Simulation summary

trigonal SrZn2P2(0001)/cubic AlAs(111)A interface
functional: r2SCAN+rVV10 with HSE06 band edges
valence band offset (SrZn2P2 relative to AlAs): 0.16 eV
conduction band offset (SrZn2P2 relative to AlAs): -0.37 eV

P4/nmm ZrS(001) on I-42m Ag2ZnSnS4(001)
functional: r2SCAN+rVV10 with HSE06 band edges
remark: this method failed a lab check: a barrier's change between two metals on one substrate
ΦBn: -0.06 eV
ΦBp: 1.38 eV